First-principles data

According to LDA+U, AgCuCl2 [P-4m2, no. 115] has a calculated smallest direct gap of 1.536 eV.

At the LDA level, Re3MoO12 [Im-3m, no. 229] (remark: doubtful) shows a density of states within about 0.4 eV of the Fermi level of 0.188 states/eV per atom.

At the r2SCAN level, purple plague (AuAl2) (remark: without LO-TO splitting) shows a highest zone-center phonon of 264 cm-1.

According to LDA (VWN), WC-type NbN has a density of states within about 0.2 eV of the Fermi level of 0.122 states/eV per atom.

According to PET-OMat-S (machine-learned potential), Na3In [Fm-3m, no. 225] has a volume of 30 Å³/atom.

According to optB88-vdW, ScAlO3 [R32, no. 155] (-1.2% [0001] uniaxial strain) (remark: doubtful) has a hole mass (harmonic mean over directions) of 1.201 m_e.

As measured, Si (Fd-3m) has a shear modulus of 66.6 GPa (isotropic aggregate from single-crystal elastic constants), a Young's modulus of 162 GPa and a Poisson's ratio of 0.28 (298 K). As measured, Si (cubic, Fd-3m) has a Knoop hardness of 1150 kgf/mm² (298 K). At the PBEsol level, hexagonal diamond Si [P63/mmc] shows a shear modulus (Hill average) of 60.51 GPa, a Young's modulus (Hill average) of 149.4 GPa, an energy relative to the diamond structure of 9.49 meV/atom, a Poisson's ratio (Hill average) of 0.235 and a Vickers hardness (empirical estimate) of 9.137 GPa.

At the rSCAN level, AlTiNbO6 [P42nm] shows a calculated band gap of 2.3 eV.

According to PET-OMAD-S (machine-learned potential), Nb2AsP [Imm2] (+1% biaxial strain in the (001) plane) has a lowest optical phonon at the zone centre (negative if imaginary) of 147.9 cm⁻¹.

According to HSE06, a sheet of Sb2S3 has a calculated band gap of 1.1 eV.

At the RPBE level, a sheet of HfZrSe3Te (remark: doubtful) shows a work function of 4.8 eV.

At the PBE level, Mo4GaSe8 [F-43m] (remark: doubtful) shows a density of states within about 0.4 eV of the Fermi level of 0.370 states/eV per atom.